Crystal	Symmetry	Theory	Remark	Result
orthorhombic intermetallic MnPt2	Immm, orthorhombic	LDA	not the ground state	density of states within about 0.2 eV of the Fermi level 1.237 states/eV per atom; mean Fermi velocity 3.295 10⁵ m/s; spin polarisation near the Fermi level 46.17 %; largest spin moment on one atom 3.289 μB
Zr4N3	R-3m	r2SCAN+SOC	-	calculated band gap 0.00 eV
monoclinic Si6CGe5	C2, monoclinic	N12	-	calculated band gap 0.27 eV
trigonal WSnSe2Te2	P3m1, trigonal	LDA	doubtful: it includes the strain energy of another functional's geometry	formation energy -0.12 eV/atom